Simulation summary

formula, symmetry, system, method, remark, result
amorphous SiO2 with 4.1 OH per nm², -, "etch step (*O)SiF3 + Cl2(g) → *OCl + SiClF3(g) (Cl2 breaking the last Si-O back bond; once the site has reacted with 1 HF), at the Si that starts bonded to F at 1.56, F at 1.57, F at 1.58 and O at 1.59 Å, whose 1.59 Å bond breaks, 1.45 nm² cell", HSE06-D3(BJ)//r²SCAN+rVV10 with a ωB97M-V cluster correction, "r2SCAN+rVV10 missed its lab check on barriers; a lower path may exist; one patch of a glass that a learned potential made; one site of one small amorphous model; the surface is metastable, as it has a lower form", "activation energy Ea with respect to the adsorbed reactant state 3.85 eV; ΔETS vs. isolated reactants 3.52 eV; reverse activation barrier with respect to the adsorbed final state 2.37 eV; overall reaction barrier, taken as the greatest climb from any state to a later one on the energy profile including desorption 3.85 eV"
N at a subsurface interstitial site of W(100), -, "1.2 nitrogen atoms per nm², in the most stable of the sites lying 2.15 to 4.3 Å under the surface", BEEF-vdW on rescaled rev-vdW-DF2 geometries, the same calculation in rev-vdW-DF2 missed its lab check on pure metals, ΔE_abs for NH3(g) → N(abs) + 3/2 H2(g) (negative if exothermic) 2.04 eV; energy referenced to nitrogen adsorbed on the surface 3.14 eV
Ni, No. 225, "bound vacancy–iodine pair, ferromagnetic host with equilibrated vacancies, in 1 bar HI + 1 bar H2, compound phases excluded", r²SCAN on rescaled RPBE geometries, not checked against measurements; this functional tends to overestimate metals' moments, log10 of the iodine solubility (atoms per host atom) at 100 °C -47.4; log10 of the iodine solubility (atoms per host atom) at 400 °C -28.6; log10 of the iodine solubility (atoms per host atom) at 800 °C -19.7
m-HfO2, -, "Ti–N defect pair (Ti_{Hf}–N_{i}), net spin moment: 1 μB for charge 0, 0 μB for charge -1", r2SCAN, one charge is never the lowest (negative U); this method missed its lab check, ε(0/−1) − Ev 1.80 eV; Ec − ε(0/−1) 2.78 eV
O3* dissociation to O2* and O* on Ru(0001) with 1.9 preadsorbed methylcyclopentadienyl groups per nm², -, in-plane cell area 1.59 nm², harmonic transition-state theory on rev-vdW-DF2, "this method missed its lab check on clean surfaces' barriers; an adsorbed state may be short-lived; no saddle, as the path falls straight to the products; may be too fast, as any rise to the separated fragments isn't counted; a reactant or product has no intact minimum", "300 °C reverse rate constant per site at unit coverages, log10(k/s⁻¹) -11.4"
Ta, No. 229, "random distribution of Rh on the Ta sublattice, defect-to-lattice-site ratio 12.0:100", PBEsol, -, density of states at the Fermi level 0.90 states/(eV atom)
AuAl2, Fm-3m, "dissolved Pd, rich limits set by the pure elements or spontaneous vacancies, ignoring other compounds", PBEsol on r²SCAN geometries, the same calculation in r2SCAN missed its lab check, "Au-rich equilibrium activation enthalpy of diffusion via V_Al, with its most stable site as the zero of energy 2.41 eV; Al-rich equilibrium activation enthalpy of diffusion via V_Al, with its most stable site as the zero of energy 5.13 eV"
bare Mo(110), -, "gain peak (mostly the symmetric stretch of H bonded to Mo and Si) in the infrared difference spectrum (after less before, reacting groups only, field normal to the surface, 20 cm-1 line width) of the step Si2H6 → SiH3* + SiH3*, 1.1 nm² cell", r²SCAN+rVV10, such values missed their lab check in r2SCAN+rVV10; the product may have lower forms, harmonic frequency 1512 cm⁻¹
one Hf atom filling a single Si vacancy in the uppermost plane of the Co/Si-terminated CoSi2 (110) facet, -, -, rev-vdW-DF2, this method missed its lab check on pure metals, "substitution energy E_sub (Hf on the Si site, elemental solid reference states) -0.04 eV; segregation energy relative to the equivalent site 3.8 Å below the surface (negative if this site is favored) -0.33 eV"
Ti(CH3)Cl3* → Ti(CH2)Cl3* + H* on the Al-terminated Al3Ti(110) surface with 5.7 C2H5/nm² preadsorbed, -, in-plane cell area 1.4 nm², harmonic transition-state theory on r²SCAN+rVV10//rev-vdW-DF2, "the same calculation in rev-vdW-DF2 missed its lab check on clean surfaces' barriers; the layer rearranges into a higher form than its reference, and a lower one may exist; a lower path may have been missed; may be too fast, as any rise to the separated fragments isn't counted", "log₁₀ of the reaction probability per gas-surface collision at 300 °C, without blocking by the layer -17.0"
Si–O bond cleavage in Si(OH)3-OSiH3 (a cluster model of SiO2) by OH⁻ in aqueous solution, -, "plus 6 explicit H2O, etchant conc. 1 M, proceeding associatively", LC-ωPBE-D3(BJ)/SMD//B3LYP-D4, this method missed its lab check; the change with temperature is unreliable, log10(k_Eyring/s⁻¹) per bond at 80 °C with 1 mol/L etchant 3.8
BAs (space group F-43m) doped with Ge to 1.1×10²¹ cm⁻³ (3.12% substitution of B), -, "periodic dopants in the neutral charge state, lattice vectors of the r2SCAN-relaxed undoped host, spin-orbit effects omitted", r2SCAN, not checked against measurements, number of conduction electrons per impurity atom 1
"Pbcn-phase HfO2 with Pr substituting 12.5% of the cations, compensated by O vacancies at 3.12% of O sites", -, "cell and ions relaxed to zero stress, single Hf28Pr4O62 SQS cell", r²SCAN+rVV10, not checked against measurements; the polar phase is strongly distorted, "energy difference from the polar Pca2_1 phase, E − E(Pca2_1) 65.4 meV per formula unit"
H adatom on Rh(211) at an initial EtCp coverage of 2.2 nm⁻², -, in-plane cell area 1.78 nm², rev-vdW-DF2, this method missed its lab check on clean surfaces; the search may have missed a lower arrangement of the layer, E_f [reference species: H2(g)] -0.50 eV
the gas-phase ligand exchange RuCl2(CO)3 + SiH3N(CH3)2 → Ru(N(CH3)2)Cl(CO)3 + SiH3Cl, -, -, collision-limit rate theory on PBE0-D3(BJ)//ωB97X-D3(BJ), "not checked against measurements; no saddle was found, and the real rate may be far lower; the pair may be trapped as a complex", base-10 logarithm of an upper limit to the limiting high-pressure rate constant k∞ in cm³ molecule⁻¹ s⁻¹ at 100 °C -10.2; base-10 logarithm of an upper limit to the limiting high-pressure rate constant k∞ in cm³ molecule⁻¹ s⁻¹ at 200 °C -10.3; base-10 logarithm of an upper limit to the limiting high-pressure rate constant k∞ in cm³ molecule⁻¹ s⁻¹ at 300 °C -10.4; base-10 logarithm of an upper limit to the limiting high-pressure rate constant k∞ in cm³ molecule⁻¹ s⁻¹ at 400 °C -10.4
ordered Mg0.125Zn0.875Se, No. 216, "Sn incorporated on the Se sublattice (Sn_{Se}), site 16e of an ordered alloy, 4 Zn neighbours, ⟨d⟩ = 2.47 Å", DD-RSH-CAM, -, dNN(Sn–Zn) at q = -1 2.51 Å; off-centre displacement of the Sn atom at charge -1 0.08 Å; dNN(Sn–Zn) at q = -2 2.48 Å; off-centre displacement of the Sn atom at charge -2 0.03 Å
Nb segregated to the coincidence interface between Ru(0001) and Ta-terminated TaN(0001) in the WC structure, -, "1 solute per 1.01 nm², 16:13 surface unit cell match, twist angle 13.9°, TaN strain 2.2% and 2.2%", RPBE, "the same calculation in r2SCAN missed its lab check; an idealized interface, with no sites tried inside the TaN; the conductor would break within itself first", "Rice-Wang change in work of separation per solute atom, solute on the TaN fracture surface (negative if embrittling) 1.28 eV"
Co at the coherent interface of Rh(111) with Ru(0001), -, "one solute atom per 0.75 nm², matched at 1:1 surface cells, rotated by 0°, Ru strained by -0.6% and -0.6%", RPBE, "the same calculation in r2SCAN missed its lab check; an idealized interface, with no sites tried inside the Ru; the conductor would break within itself first", "change in Griffith work of interfacial separation per solute atom (Rice-Wang, negative if embrittling), solute on the ruthenium fracture surface 0.67 eV"
α-PdCl2 (110), -, "reaction Pd* + DME(g) → Pd(DME)* (DME = 1,2-dimethoxyethane) at a top Pd atom (originally bonded to 4 Cl), surface area of 1.55 nm² per cell", HSE06-D3(BJ)//r²SCAN+rVV10, not checked against measurements; a state may be metastable, ligand uptake energy (negative = exothermic) 0.40 eV
carbon on the oxygen site near the interface of a-SiO2 on a-InGaZnO4, -, at a depth of 1.2 Å in amorphous SiO2 from interface 1, r2SCAN, one site in one model; one charge is only metastable; includes a wider rearrangement of the stack; an unsure charge correction; the same calculation in HSE06 missed its lab check, +4/+2 CTL referenced to the VBM of amorphous InGaZnO4 1.56 eV
amorphous indium-gallium oxide (2:1 In:Ga), -, "Ga atom (bonded to 4 O; 3.36 Å from the defect) at an O vacancy with one H 4.4 Å away (charge +1; as H on metal; the missing O was bonded to 1 In and 2 Ga; the metals nearest to the vacant site are Ga at 2.1 Å, Ga at 2.5 Å, In at 2.7 Å, In at 3.1 Å and Ga at 3.2 Å)", HSE06 on r²SCAN geometries, "such values missed their lab check; a learned potential made the glass; the sign means little, as η is near 1", gallium-71 quadrupolar coupling C_Q 17.8 MHz
reaction Ru(acac)2(CO)2* → Ru(CH3C(O)CC(CH3)O)(acac)(CO)2* + H* on Al-terminated RuAl(100) precovered with 4.3 C2H5 per nm², -, "1.61 nm² cell, acac: acetylacetonate", RPBE//rev-vdW-DF2, it binds differently on the clean surface, difference in gas-referenced transition-state energy between the covered and clean surfaces (covered − clean) 3.93 eV
B/Ir(100) adlayer system with atomic B, -, in-plane cell area 1.19 nm², RPBE//rev-vdW-DF2, the surface itself rearranges, "average formation energy per adsorbate at a coverage of 15.9 nm⁻², relative to gas-phase BH3 and H2 -1.57 eV; average formation energy per adsorbate at a coverage of 20.1 nm⁻², relative to gas-phase BH3 and H2 -1.47 eV; average formation energy per adsorbate at a coverage of 23.5 nm⁻², relative to gas-phase BH3 and H2 -1.08 eV"
monoclinic Ga2O3, -, "Zr–vacancy defect pair (Zr_{Ga}–V_{O}), Ga site with 6 O at avg. 2.00 Å and O site with 4 Ga at avg. 2.01 Å, spin moment 1 μB for charge +2 and 0 μB for charge +1, metastable state at charges +2 and +1", DD-r²SCAN, one charge is never the lowest (negative U); the pair isn't bound at some charges, ε(+2/+1) − Ev 3.11 eV; Ec − ε(+2/+1) 2.43 eV